Simulation summary

Within r²SCAN-D4//ωB97X-D3(BJ), the gas-phase insertion SiCl(CH3)3 + SiH2 → CH3SiH2SiCl(CH3)CH3 (remark: the same calculation in ωB97M-V missed its lab check on activation energies) is found to have an enthalpy of activation at 298 K (singlet pathway, from separated reactants) of 2.6 kJ/mol.
the protonolysis reaction TaF5 + CH3CH(CH3)OH → Ta(CH3CH(CH3)O)F4 + HF in the gas phase was studied in ωB97M-V//ωB97X-D3(BJ) (remark: this method missed its lab check on activation energies; the saddle lies below the separated products), where its enthalpy of activation at 298 K (singlet pathway, from separated reactants) equals -19.2 kJ/mol.
the gas-phase insertion SiH(N(CH3)2)3 + SiH2 → CH3N(CH3)Si(N(CH3)2)(SiH3)N(CH3)CH3 was studied in PW6B95-D3(BJ)//ωB97X-D3(BJ) (remark: the same calculation in ωB97M-V missed its lab check on activation energies), where its enthalpy of activation at 298 K (singlet pathway, from separated reactants) equals -84.8 kJ/mol.
Within CCSD(T)//PBE0-D3(BJ), the gas-phase reaction Si(NMe2)3(NEtMe) → SiH(NMe2)3 + MeN=CHMe (remark: not checked against measurements) is found to have a one-step enthalpy of the transition state relative to the reactants at 298 K of 312.0 kJ/mol.
the vapor-phase conversion of PtCl2(CO) into Pt(SiH3)2Cl2(CO) via Si2H6 oxidative addition was studied in CCSD(T)//ωB97X-D3(BJ) (remark: the same calculation in ωB97M-V missed its lab check on activation energies; its basis overbinds saddles with such heavy atoms, so the barrier is probably too low), where its enthalpy of activation at 298 K (singlet pathway, from separated reactants) equals -75.6 kJ/mol.
the gas-phase reaction NbF5 + HCOOH → Nb(HCOO)F4 + HF was studied in PW6B95-D3(BJ)//ωB97X-D3(BJ) (remark: the same calculation in ωB97M-V missed its lab check on activation energies; the saddle lies below the separated products), where its enthalpy of activation at 298 K (singlet pathway, from separated reactants) equals -1.4 kJ/mol.
the gas-phase reaction SiF2(CH3)2 → SiF(CH2)(CH3) + HF was studied in optB88-vdW//PBE0-D3(BJ) (remark: the same calculation in ωB97M-V missed its lab check on main-group barriers; the saddle lies below the separated products), where its Eyring activation enthalpy at 298 K (single step) equals 346.0 kJ/mol.
Within PW6B95-D3(BJ)//ωB97X-D3(BJ), the gas-phase abstraction Ir(MeCp)(chd) + NH2 → Ir(cyclo[CH2CHCHCHCHCH])(MeCp) + NH3 (chd: 1,3-cyclohexadiene) (remark: the same calculation in ωB97M-V missed its lab check on activation energies) is found to have a doublet TS enthalpy relative to isolated reactants (T = 298 K) of 4.8 kJ/mol.
the gas-phase reaction WO(NMe2)4 → W(O)H(NMe2)3 + MeN=CH2 was studied in r²SCAN-D4//PBE0-D3(BJ) (remark: not checked against measurements), where its one-step enthalpy of the transition state relative to the reactants at 298 K equals 159.9 kJ/mol.
the gas-phase reaction Ta(vinyl)F4 → TaHF4 + C2H2 was studied in CCSD(T)//PBE0-D3(BJ) (remark: not checked against measurements), where its one-step enthalpy of the transition state relative to the reactants at 298 K equals 199.7 kJ/mol.
Within PBE0-D3(BJ)//ωB97X-D3(BJ), the gas-phase reaction HfI4 + Si(NH2)3 → HfI3 + SiI(NH2)3 (second reactant: a molecular model of a K centre, which is a threefold Si with an unpaired electron; surface modeled: silicon nitride) (remark: not checked against measurements; the saddle lies below the separated products; another of the model's groups binds in the highest saddle, which may lie too low; strong spin-orbit coupling is left out) is found to have a doublet TS enthalpy relative to isolated reactants (T = 298 K) of -93.4 kJ/mol.
the gas-phase ligand-exchange reaction WF6 + Al(C2H5)3 → W(C2H5)F5 + Al(C2H5)2F was studied in r²SCAN-D4//ωB97X-D3(BJ) (remark: not checked against measurements), where its enthalpy of activation at 298 K (singlet pathway, from separated reactants) equals 4.8 kJ/mol.
Within r²SCAN-D4//ωB97X-D3(BJ), the homogeneous gas reaction MoO2I2 + SiH4 → MoO(SiH3)(OH)I2 (addition route) (remark: not checked against measurements) is found to have an enthalpy of activation at 298 K (singlet pathway, from separated reactants) of 168.5 kJ/mol.
the gas-phase reaction WOF4 + H2 → W(O)HF3 + HF was studied in CCSD(T)//PBE0-D3(BJ) (remark: not checked against measurements), where its enthalpy of activation at 298 K (one step, relative to separated reactants) equals 164.4 kJ/mol.
the silyl-transfer reaction NbCl5 + SiH4 → Nb(SiH3)Cl4 + HCl in the gas phase was studied in PBE0-D3(BJ)//ωB97X-D3(BJ) (remark: not checked against measurements), where its enthalpy of activation at 298 K (singlet pathway, from separated reactants) equals 103.0 kJ/mol.
Within r²SCAN-D4//PBE0-D3(BJ), the gas-phase reaction IrCl(CO)2 + H2 → IrH(CO)2 + HCl (remark: not checked against measurements; the saddle lies below the separated products; oxidative addition wasn't searched) is found to have an enthalpy of activation at 298 K (one step, relative to separated reactants) of 48.1 kJ/mol.
Within ωB97M-V//ωB97X-D3(BJ), the gas-phase ligand-exchange reaction WCl5 + SiH(CH3)3 → WHCl4 + SiCl(CH3)3 (remark: not checked against measurements; strong spin-orbit coupling is left out) is found to have a doublet TS enthalpy relative to isolated reactants (T = 298 K) of 18.7 kJ/mol.
Within ωB97M-V//ωB97X-D3(BJ), the vapor-phase conversion of PtCl2(CO)2 into PtH(CH3)Cl2(CO)2 via CH4 oxidative addition (remark: this method missed its lab check on activation energies) is found to have an enthalpy of activation at 298 K (singlet pathway, from separated reactants) of 213.9 kJ/mol.
the abstraction reaction WOCl4 + H → WOCl3 + HCl in the gas phase was studied in PW6B95-D3(BJ)//ωB97X-D3(BJ) (remark: the same calculation in ωB97M-V missed its lab check on activation energies; strong spin-orbit coupling is left out), where its doublet TS enthalpy relative to isolated reactants (T = 298 K) equals -2.2 kJ/mol.
Within ωB97M-V//PBE0-D3(BJ), the gas-phase reaction GeMe3(NHtBu) → GeMe3(NH2) + Me2C=CH2 (remark: not checked against measurements) is found to have a one-step enthalpy of the transition state relative to the reactants at 298 K of 275.2 kJ/mol, a single-step Gibbs free energy barrier at 298 K and 1 bar of 275 kJ/mol, a single-step Gibbs free energy barrier at 500 K and 1 bar of 275 kJ/mol and a single-step Gibbs free energy barrier at 700 K and 1 bar of 276 kJ/mol.
Within CCSD(T)//ωB97X-D3(BJ), the gas-phase ligand-exchange reaction SnCl4 + SiH2Cl2 → SnHCl3 + SiHCl3 (remark: not checked against measurements; its basis overbinds saddles with such heavy atoms, so the barrier is probably too low) is found to have an enthalpy of activation at 298 K (singlet pathway, from separated reactants) of 134.5 kJ/mol.
Within ωB97M-V//PBE0-D3(BJ), the gas-phase reaction InH2(OEt) → InH + EtOH (remark: not checked against measurements) is found to have a one-step enthalpy of the transition state relative to the reactants at 298 K of 186.9 kJ/mol, a single-step Gibbs free energy barrier at 298 K and 1 bar of 187 kJ/mol, a single-step Gibbs free energy barrier at 500 K and 1 bar of 187 kJ/mol and a single-step Gibbs free energy barrier at 700 K and 1 bar of 189 kJ/mol.
Within ωB97M-V//PBE0-D3(BJ), the gas-phase reaction ZnH(iBu) → ZnH2 + Me2C=CH2 (remark: not checked against measurements) is found to have a one-step enthalpy of the transition state relative to the reactants at 298 K of 168.4 kJ/mol, a single-step Gibbs free energy barrier at 298 K and 1 bar of 171 kJ/mol, a single-step Gibbs free energy barrier at 500 K and 1 bar of 171 kJ/mol and a single-step Gibbs free energy barrier at 700 K and 1 bar of 172 kJ/mol.
Within CCSD(T)//ωB97X-D3(BJ), the gas-phase reaction RhH(CO)4 + HI → RhI(CO)4 + H2 (remark: the same calculation in ωB97M-V missed its lab check on activation energies; its basis overbinds saddles with such heavy atoms, so the barrier is probably too low) is found to have an enthalpy of activation at 298 K (singlet pathway, from separated reactants) of 115.6 kJ/mol.
Within PW6B95-D3(BJ)//ωB97X-D3(BJ), the gas-phase reaction Al(CH3CH(CH3)O)(CH3)2 + SiH3OH → Al(CH3CH(CH3)O)(OSiH3)(CH3) + CH4 (second reactant: a molecular model of a lone silanol, in its smallest model; surface modeled: silica) (remark: not checked against measurements) is found to have an enthalpy of activation at 298 K (singlet pathway, from separated reactants) of -20.6 kJ/mol.
Within ωB97M(2)//PBE0-D3(BJ), the gas-phase reaction AlH3(NMe3) + H2O → AlH2(OH)(NMe3) + H2 (remark: not checked against measurements; the barrier from the reactants' complex may be much higher) is found to have an enthalpy of activation at 298 K (one step, relative to separated reactants) of 34.4 kJ/mol.
Within ωB97M-V//ωB97X-D3(BJ), the gas-phase ligand-exchange reaction RuF5 + SiH2Cl2 → RuClF4 + SiH2ClF (remark: not checked against measurements) is found to have an activation enthalpy ΔH‡ at 298 K (quartet pathway, relative to isolated reactants) of -57.5 kJ/mol.
the gas-phase reaction SiI3OH → SiI2O + HI was studied in PBE0-D3(BJ) (remark: the same calculation in ωB97M-V missed its lab check on main-group barriers; the saddle lies below the separated products), where its Eyring activation enthalpy at 298 K (single step) equals 225.9 kJ/mol and its activation entropy ΔS‡ at 298 K, 1 bar, one step equals -1 J/(mol K).
the gas-phase ligand-exchange reaction SiCl4 + SiH3N(CH3)2 → SiCl3N(CH3)2 + SiH3Cl was studied in ωB97M-V//ωB97X-D3(BJ) (remark: not checked against measurements; part of the path wasn't followed, so the barrier may be higher), where its enthalpy of activation at 298 K (singlet pathway, from separated reactants) equals 65.3 kJ/mol.
Within rev-vdW-DF2//PBE0-D3(BJ), the gas-phase reaction Co(iPr-amd)2 → Co(iPr-amd)(CH3) + CH3CH(CH3)NCNCH(CH3)CH3 (iPr-amd: N,N'-diisopropylacetamidinate) (remark: the same calculation in ωB97M-V missed its lab check on main-group barriers; the saddle lies below the separated products; a bond opens before this saddle, over an unknown barrier) is found to have an Eyring activation enthalpy at 298 K (single step) of 202.9 kJ/mol.
the gas-phase reaction CH3CH2OH + Si(OH)3(Si(OH)3) → SiH(OH)3 + Si(OH)3(OCH2CH3) (second reactant: a molecular model of an oxygen vacancy, which is an Si-Si bond; surface modeled: silica) was studied in r²SCAN-D4//ωB97X-D3(BJ) (remark: not checked against measurements), where its enthalpy of activation at 298 K (singlet pathway, from separated reactants) equals 87.5 kJ/mol.
the gas-phase ligand exchange GaF3 + SiH2Cl2 → GaClF2 + SiH2ClF was studied in r²SCAN-D4//ωB97X-D3(BJ) (remark: not checked against measurements), where its enthalpy of activation at 298 K (singlet pathway, from separated reactants) equals -38.9 kJ/mol.